Calculations on BaO₂STi (P4/mmm, no. 123) with DFT-PBEsol yield a C13 of 40.48 GPa, a C33 of 211.8 GPa, a C44 of 55.22 GPa, a Hill-averaged Poisson ratio of 0.253, a longitudinal acoustic velocity (polycrystalline average) of 6.553 km/s and a transverse wave speed cT in a polycrystalline solid of 3.767 km/s.